B2 FeAl (at 5 GPa) was studied in PBE+D2, where its net magnetic moment μ equals 0.33 μB per atom.